Calculated properties

At the harmonic transition-state theory on optB88-vdW//rev-vdW-DF2 level, CH2C* → CHC* + H* on Mo(111) (remark: the same calculation in rev-vdW-DF2 missed its lab check on barriers) shows a log10 kf(200 °C) in s⁻¹ of 9.7, a log10 kf(300 °C) in s⁻¹ of 10.2, a log10 kf(400 °C) in s⁻¹ of 10.6 and a log₁₀(k_−1/s⁻¹), reverse step, per site with θ = 1 for each reacting adsorbate, T = 300 °C of 4.0.
At the harmonic transition-state theory on r2SCAN+rVV10//rev-vdW-DF2 level, the reaction Ti(N(CH3)2)2Cp(NH)* → Ti(N(CH3)2)2CpN* + H* on N/Ti-terminated TiN(100) (remark: the same calculation in rev-vdW-DF2 missed its lab check on barriers) shows a log10 kf(200 °C) in s⁻¹ of -3.1, a log10 kf(300 °C) in s⁻¹ of -0.2, a log10 kf(400 °C) in s⁻¹ of 1.9 and a log₁₀(k_−1/s⁻¹), reverse step, per site with θ = 1 for each reacting adsorbate, T = 300 °C of 5.0.
At the harmonic transition-state theory on optB88-vdW//rev-vdW-DF2 level, the surface reaction SiCl2I_ads → SiCl2_ads + I_ads on C54-type TiSi2(131) terminated by both Si and Ti atoms (axis convention a < b < c) (remark: the same calculation in rev-vdW-DF2 missed its lab check on barriers) shows a log10 kf(200 °C) in s⁻¹ of 7.7, a log10 kf(300 °C) in s⁻¹ of 8.5, a log10 kf(400 °C) in s⁻¹ of 9.1 and a log₁₀(k_−1/s⁻¹), reverse step, per site with θ = 1 for each reacting adsorbate, T = 300 °C of 0.5.
At the harmonic transition-state theory on optB88-vdW//rev-vdW-DF2 level, CH2CHC(O)CHCC* → CHCHC(O)CHCC* + H* on Rh(211) (remark: the same calculation in rev-vdW-DF2 missed its lab check on barriers) shows a log10 kf(200 °C) in s⁻¹ of 8.5, a log10 kf(300 °C) in s⁻¹ of 9.3, a log10 kf(400 °C) in s⁻¹ of 9.8 and a log₁₀(k_−1/s⁻¹), reverse step, per site with θ = 1 for each reacting adsorbate, T = 300 °C of 9.3.